Crystal & Space group & Case & Functional & Remark & Result \\
\hline
gallium mononitride & - & (C_Ga + V_N) complex & r2SCAN & C_Ga–v_N can rearrange into a lower defect & metastable transition level ε(4+/3+) measured from the VBM -0.04 eV; metastable transition level ε(3+/2+) measured from the VBM -0.19 eV \\
tetragonal RbNaS & No. 129 & point defect Ca_Na, growth conditions giving the lowest defect formation energy & r2SCAN+rVV10 with HSE06 band edges & further charges may be stable & ΔE_f(q = +1) with the Fermi energy at the VBM -2.04 eV; ΔE_f(q = 0) with the Fermi energy at the VBM 1.35 eV \\
orthorhombic NiGeO₃ (2 0 1) surface & No. 51 & terminated by O over O and O & r2SCAN+U & - & E − E_VBM of occupied surface states 0.16 eV; direction-averaged surface stress (tensile positive) 0.4 N/m \\
orthorhombic Y₃Ge₇ (0 1 0) surface & No. 65 & terminated by Y over Ge & r2SCAN & - & vacuum work function 2.38 eV \\
BiInS3 & Pnma & S vacancy, site 4c at 0.5 0.25 0.12, in the growth that favours it most & r2SCAN+rVV10 with HSE06 band edges & further charges may be stable & energy of defect formation with the Fermi level at the gap centre 0.35 eV \\
cubic rubidium closo-dodecaborate (1 1 0) surface & No. 202 & terminated by H (out of B₂H₃) over 2 H, B, B₂H₂ (out of B₂H₃) and B₂H, from the bulk band edges & r2SCAN & - & ionization energy 7.59 eV \\
monoclinic Tl₂Sn₂S₃ (1 0 0) surface & No. 15 & terminated by S over TlSn & r2SCAN+rVV10 & - & direction-averaged surface stress (tensile positive) 0.2 N/m \\
Mg2ZnN2 & I4/mmm & Mg vacancy, in equilibrium with the phases into which the crystal would decompose & r2SCAN with HSE06 band edges & - & ΔE_f(q = +4) with the Fermi energy at the VBM 2.37 eV; ΔE_f(q = +3) with the Fermi energy at the VBM 2.62 eV; ΔE_f(q = +2) with the Fermi energy at the VBM 2.95 eV; ΔE_f(q = +1) with the Fermi energy at the VBM 3.39 eV; ΔE_f(q = -2) with the Fermi energy at the VBM 5.52 eV \\